| Compound | Functional | Remark | log10 of the forward rate constant in s⁻¹ at 200 °C | log10 of the forward rate constant in s⁻¹ at 300 °C | log10 of the forward rate constant in s⁻¹ at 400 °C | Common logarithm of the rate constant of the back reaction in s⁻¹ per site, at 300 °C and unit coverages | log10 of the reactive sticking coefficient at 300 °C |
|---|---|---|---|---|---|---|---|
| fragmentation of adsorbed AlH₂(CH₃) into AlH₂ and CH₃ adspecies on Al-terminated Al₃Ta(110) | harmonic transition-state theory on r2SCAN+rVV10//rev-vdW-DF2 | the same calculation in rev-vdW-DF2 missed its lab check on barriers | 2.9 | 4.7 | 5.9 | 11.7 | 0.0 |